{"formula": "a-Si3N4 surface bearing 4.3 NH2 groups and 4.3 NH groups per nm²", "case": "reaction [C4H7O]H* + RuO4 → [C4H7O]ORuO2(OH)* at a full inhibitor layer of butanal (bound by butanal → C4H8O*; 0.9 per nm²), supercell area 1.16 nm², p_gas = 10 Pa", "xc": "transition-state theory on r2SCAN+rVV10", "remark": "not checked against measurements; its edge-sharing tetrahedra may be unusually reactive; one patch of a glass that a learned potential made; the slab has a lower form; with estimated vibrations", "Arrhenius activation energy of the reaction from the adsorbed state at 250 °C [eV]": 0.52, "log10 of the first-order pre-exponential factor for reaction of the adsorbed species in s⁻¹ at 250 °C": 12.7, "lg(k/s⁻¹) for the reaction starting from the adsorbed state, 250 °C": 7.7, "decadic logarithm of the reverse reaction rate constant, k in s⁻¹, at 250 °C": -5.4, "log10 of the fraction of impinging molecules that react at 250 °C": -1.1}
{"formula": "amorphous In-Zn oxide (In:Zn = 1:1)", "case": "O atom (bonded to 2 In and 2 Zn at 2.00 to 2.15 Å), defect-free, quenched sample 4", "xc": "r2SCAN", "remark": "such values missed their lab check; a learned potential made the glass", "¹⁷O quadrupole coupling C_Q (eQV_zz/h) [MHz]": 2.28, "asymmetry parameter η of the electric field gradient tensor": 0.75}
{"formula": "Ir(211) slab with adsorbed atomic F", "xc": "rev-vdW-DF2", "remark": "this method missed its lab check", "ΔE_ads (negative for stable adsorption) [eV]": -4.25, "formation energy with HF(g) and H2(g) as reference states [eV]": -0.36}
{"formula": "Br-covered RuAl(110) at a coverage of 16.0 Br atoms/nm², starting from the clean surface", "case": "reaction 1/2 Br2(g) → Br(surface), A = 1.00 nm² per surface cell", "xc": "RPBE//r2SCAN+rVV10", "remark": "r2SCAN+rVV10 missed its lab check; a rebuilt layer, which a real surface needn't reach; r2SCAN+rVV10's magnetism here may be an artefact", "average ΔE of reaction over the coverage range from zero to the present coverage [eV]": -0.85, "incremental reaction energy, averaged from 12.0 per nm² up to this coverage [eV]": -0.03}
{"formula": "B–N bond cleavage in B(OH)2-NHSiH3 (a cluster model of SiBN) by HF together with H3O⁺ in aqueous solution", "case": "1 M pre-complexed etchant, +3 explicit H2O, associative route", "xc": "DLPNO-CCSD(T)/CBS//B3LYP-D4 plus ωB97M-V/SMD solvation", "remark": "this method missed its lab check", "Gibbs free energy barrier at 25 °C (largest rise from the reactants or any preceding minimum) [kJ/mol]": 38.2, "common logarithm of the transition-state theory (TST) rate per bond per second with 1 molar pre-associated etchant at 25 °C": 6.1}
{"formula": "reaction of Si(NH2)(NHSiH3)3 with H2O2 in water to give NH3 and Si(OOH)(NHSiH3)3", "case": "purely implicit solvation in pure water, undissociated molecules at 1 M", "xc": "DLPNO-CCSD(T)/CBS//B3LYP-D4 plus ωB97M-V/SMD solvation", "remark": "checked against only a few measurements", "free-energy change ΔG from reactants to products at 25 °C [kJ/mol]": -34.2}
{"formula": "bare m-ZrO2(-111) surface", "case": "ordered monolayer of the thiol C8H18S (R-SH → RS* + H*, R = octyl, H* on a surface anion)", "xc": "optB88-vdW on rev-vdW-DF2 geometries", "remark": "not checked against measurements; a small difference, which magnifies errors; at one density or more, protons moved, so the layer isn't quite the equation's product", "reaction energy per additional molecule as coverage goes from 2.25 to 4.51 nm⁻² (negative if favourable) [eV]": -1.6}
{"formula": "Ar–Cd pair (neutral atoms, isolated)", "case": "lowest-energy electronic solution found, vs. two non-interacting atoms", "xc": "scalar-relativistic MP2", "remark": "not checked against measurements", "two-body interaction energy at 0.8 Å separation [eV]": 326.0, "two-body interaction energy at 0.9 Å separation [eV]": 203.0, "two-body interaction energy at 1 Å separation [eV]": 132.0, "two-body interaction energy at 1.1 Å separation [eV]": 88.70, "two-body interaction energy at 1.2 Å separation [eV]": 60.74, "two-body interaction energy at 1.3 Å separation [eV]": 41.95}
{"formula": "Hf0.5Zr0.5O2/SiO2 bilayer on (001) silicon", "case": "O atom (bonded to 2 Zr at 2.03 to 2.09 Å and 1 Hf at 2.12 Å; 4.1 Å into the amorphous Hf0.5Zr0.5O2 from the SiO2/Hf0.5Zr0.5O2 interface nearest the channel's upper face) in a stack", "xc": "HSE06", "remark": "one small model of the interface", "q_IAO(O) in the ground state [e]": -0.77}
{"formula": "single O2 molecule in an interstitial position in amorphous 3:1 In-Ga oxide", "case": "charge q = 0, triplet-state O2, no bonds from either O to metal cations", "xc": "r2SCAN", "remark": "a learned potential made the glass", "O–O bond length [Å]": 1.213, "ω_max of the defect (harmonic, host fixed) [cm⁻¹]": 1534, "mean Bader atomic charge Q_B of the specified O atoms [e]": -0.07}
{"formula": "hydroxylated monoclinic HfO2(-111) surface (2.3 terminal OH/nm², 2.3 bridging OH/nm²)", "case": "surface Hf atom (bonded to 6 O, and to O of the adsorbate; 2.0 Å below the adsorbate-free surface's top heavy atom) beside reacted SiMe3(OMe) (split into C3H9Si (on O) and CH3O (on Hf)), surface concentration Γ = 0.76 nm⁻²", "xc": "r2SCAN+rVV10", "remark": "other products may be lower", "distance from Hf to its nearest bonded O neighbour [Å]": 2.08, "longest Hf–O bond [Å]": 2.27, "surface–adsorbate Hf–O bond length [Å]": 2.06}
{"formula": "amorphous Ga-Zn oxide (Ga:Zn = 1:2)", "case": "O atom (bonded to 2 Ga and 2 Zn at 1.87 to 2.01 Å), defect-free, quenched sample 2", "xc": "HSE06 on r2SCAN geometries", "remark": "such values missed their lab check; a learned potential made the glass", "¹⁷O quadrupole coupling C_Q (eQV_zz/h) [MHz]": 2.48}
{"formula": "Si(100)(2×1)-F, one F atop each dimer atom", "case": "etch step (*Ge)(*Si)(*SiF)SiF + F2(g) → (*Ge)(*Si)SiF2 + *SiF2 (F2 breaking the Si-Si dimer bond; Ge in place of one of the site's Si neighbours), A = 1.18 nm² per surface cell", "xc": "r2SCAN+rVV10", "length of the new Si-F bond in the product (shorter of two) [Å]": 1.58, "length of the new Si-F bond in the product (longer of two) [Å]": 1.58}
{"formula": "bare Ge(100) in the p(2×2) buckled-dimer reconstruction", "case": "reaction Ge2H6 → GeH2(GeH3)* + H*, slab cell with a surface area of 1.28 nm²", "xc": "r2SCAN+rVV10", "remark": "this method missed its lab check on barriers; a lower path may exist", "activation energy from the adsorbed state [eV]": 0.45, "energy of the transition state with respect to the separated reactants [eV]": -0.16}
{"formula": "PH3 over a complete fcc-hollow H adlayer on Ru(0001)", "case": "adsorbed without dissociation, 0.99/nm²", "xc": "rev-vdW-DF2", "remark": "not checked against measurements", "binding energy to the surface (negative if bound) [eV]": -0.52}
{"formula": "solid Fe(tmeda)(hfac)2", "case": "4 formula units per primitive cell of the P21/c molecular crystal", "xc": "rev-vdW-DF2", "average Fe–O bond length [Å]": 2.031, "average Fe–N bond length [Å]": 2.224, "smallest intermolecular F–H separation [Å]": 2.41, "closest approach of fluorine atoms in different molecules [Å]": 2.91, "smallest intermolecular F–C separation [Å]": 3.22}
{"formula": "an isolated pair of neutral Ni and La atoms", "case": "lowest electronic state found, spin-unrestricted", "xc": "scalar-relativistic CCSD(T)", "remark": "unlike r2SCAN's", "N_α − N_β at R = 0.6 Å": 1}
{"formula": "hydroxyl-covered (0001) face of alpha-Al2O3 bearing 15.3 bridged OH groups per square nanometre", "case": "surface O atom (bonded to H and Al, and to Sn of the adsorbate; donating 2 H bonds to O; 0.4 Å above the adsorbate-free surface's top heavy atom) beside intact adsorbed SnBr4, surface concentration Γ = 0.73 nm⁻²", "xc": "r2SCAN ΔSCF on r2SCAN+rVV10 geometries", "remark": "its lab check passed, but had no case like this; a bond of the surface opens", "BE(O 1s) relative to E_vac of the surface prior to adsorption (single-line experimental calibration) [eV]": 536.42, "O 1s binding energy shift relative to the substrate peak [eV]": 2.18, "initial-state term of ΔE_B(O 1s) relative to the substrate line [eV]": 2.36, "final-state component of the O 1s CLS (referenced to the substrate line) [eV]": -0.18}
{"formula": "fluorinated anatase TiO2(101), with 5.2 terminal F and 5.2 bridging F per nm²", "case": "etch step *TiF2 + *O + HF(g) + H2O(g) → *TiF2-F + *O-H + H2O(g) (HF splitting its H-F bond over TiF2 and O, with H2O as the proton's relay), A = 1.16 nm² per surface cell", "xc": "ωB97M-V//r2SCAN+rVV10", "remark": "not checked against measurements; the product is barely a minimum", "reaction energy with products still adsorbed, relative to the separated reactants [eV]": -0.03, "energy to desorb the gaseous product [eV]": 0.63}
{"formula": "amorphous mixed oxide of indium, gallium and zinc in the atomic proportions 4:1:1", "case": "Zn atom (neighbours O at 1.91, 2.00, 2.03 and 2.43 Å; H at 1.81 Å; nearest metal Ga at 2.98 Å; 1.81 Å from the defect) at interstitial H (charge 0; as H on metal; nearest metals Zn at 1.8 Å, Zn at 2.3 Å, Zn at 2.3 Å, Ga at 2.3 Å and Ga at 2.5 Å)", "xc": "LAK on r2SCAN geometries", "remark": "a learned potential made the glass; the structure isn't a minimum in HSE06; this form is never the stable one in HSE06", "N_s↑ − N_s↓ in the atom's PAW sphere [electrons]": 0.006, "p-projected spin density integrated over the atomic PAW sphere [electrons]": 0.021, "d-projected spin population within the atomic PAW sphere [electrons]": 0.043}
{"formula": "Ne–Sr pair (neutral atoms, isolated)", "case": "lowest unrestricted SCF solution located", "xc": "scalar-relativistic r2SCAN", "⟨S²⟩ value at R = 1.8 Å": 0.00, "⟨S²⟩ value at R = 2 Å": 0.00, "⟨S²⟩ value at R = 2.2 Å": 0.00, "⟨S²⟩ value at R = 2.4 Å": 0.00, "⟨S²⟩ value at R = 2.6 Å": 0.00, "⟨S²⟩ value at R = 2.8 Å": 0.00}
{"formula": "a-In-Zn-O (cation ratio In:Zn = 1:3)", "case": "O atom (bonded to 1 In and 3 Zn; 3.51 Å from the defect) (the lower in coupling of 2 such) at an O vacancy (charge +2; the missing O was bonded to 2 In and 2 Zn; nearest metals Zn at 1.8 Å, Zn at 2.4 Å, In at 2.6 Å, Zn at 2.6 Å and In at 2.7 Å)", "xc": "r2SCAN", "remark": "such values missed their lab check; a learned potential made the glass", "¹⁷O quadrupole coupling C_Q (eQV_zz/h) [MHz]": -2.39, "asymmetry parameter η of the electric field gradient tensor": 0.83}
{"formula": "reaction of HF with Si(OH)2(CH2Cl)(OSiH3) in water to give SiH3(OH) and SiF(OH)2(CH2Cl)", "case": "purely implicit solvation in pure water, undissociated molecules at 1 M", "xc": "PBE0-D3(BJ)/SMD//B3LYP-D4", "remark": "checked against only a few measurements; the continuum hydrates HF too weakly", "free-energy change ΔG from reactants to products at 25 °C [kJ/mol]": -25.1}
{"formula": "*C2H5 → *CH3 + *CH2 on the Si-terminated (112) facet of tetragonal-phase MoSi2", "xc": "r2SCAN+rVV10//rev-vdW-DF2", "remark": "the same calculation in rev-vdW-DF2 missed its lab check", "energy barrier for the surface reaction from the adsorbed initial state [eV]": 2.60}